Fe₂Tl₃Cl₈ in No. 2 by r²SCAN => paramagnetic Curie–Weiss temperature -11 K
Os₃MgB₄ in No. 63 by r2SCAN + SOC (remark: The undoped crystal's own electrons and holes change the coefficient by 10 μV/K or more up to 10²¹ per cm³ at 300 K, up to 10²¹ at 600 K and up to 10²¹ at 900 K, and the second set's often at heavier doping and lower temperature too. Those values, of which some even have their sign reversed, hang on the overlap, and on giving electrons and holes the same relaxation time. r2SCAN can close a real gap. HSE06 gives these bands no gap) => intrinsic S_cc(300 K) 2 μV K⁻¹
Ba8AuBi5 in I-4 by r2SCAN+rVV10 => principal EFG component V_zz at the Au site -1.45 ×10²¹ V/m², Au-site field-gradient asymmetry parameter 0.00, Au quadrupolar coupling constant C_Q (absolute value) 19.2 MHz, highest nuclear quadrupole resonance frequency of gold 9.61 MHz
Ge3F8 in P21/c, O on F's site, site 4e at 0.02 0.56 0.36, in the growth that favours it most by r2SCAN+rVV10 with HSE06 band edges => defect formation energy of the +1 charge state for E_F at the valence band edge -0.22 eV
NbFe₂S₃ in No. 11 by r2SCAN + SOC => magnetic anisotropy energy density 0.017 MJ/m³, magnetic anisotropy energy (MAE) 0.0058 meV per magnetic atom, magnetocrystalline anisotropy field μ₀H_A 0.081 T, dimensionless magnetic hardness (κ) 0.28, theoretical limit of the magnetic energy product (BH)_max 29 kJ/m³
Fe3Ni4Zn in Pmmm by r2SCAN + SOC => magnetic anisotropy energy density 0.53 MJ/m³, magnetic anisotropy energy (MAE) 0.043 meV per magnetic atom
Sc3FeAl3Si2 in P-62m by r2SCAN + SOC => m_orb(Sc) for M ∥ c -0.004 Bohr magnetons, m_orb(Fe) for M ∥ c 0.059 Bohr magnetons, Fe orbital moment for magnetization along the a axis 0.044 Bohr magnetons
WZn₂O₄ in No. 15, Zn self-interstitial (Znᵢ), in the growth that favours it most by r2SCAN with HSE06 band edges (remark: further charges may be stable) => defect formation energy of the +2 charge state for E_F at the valence band edge -0.36 eV
Co₂YAs₂ in No. 129 by r2SCAN + SOC => magnetic anisotropy energy density -0.37 MJ/m³, magnetic anisotropy energy (MAE) -0.18 meV per magnetic atom
SrBi2O4 in I41 by r²SCAN => Sr root mean square displacement (1D RMSD) at 0 K 0.045 Å, Bi root mean square displacement (1D RMSD) at 0 K 0.034 Å, O root mean square displacement (1D RMSD) at 0 K 0.067 Å
C₄H₈Cl₂CoO₂ in No. 15 by r2SCAN+rVV10 => average Bader volume per Co atom 10.1 Å³, average Bader volume per H atom 6.2 Å³, average Bader volume per C atom 7.4 Å³, average Bader volume per O atom 10.6 Å³, average Bader volume per Cl atom 29.6 Å³
HfS₃(001) [P2₁/m] on top of PbTe(100) [Fm3̄m] by r2SCAN+rVV10 with HSE06 band edges (remark: this method missed its lab check) => CBO (HfS₃ − PbTe) 0.04 eV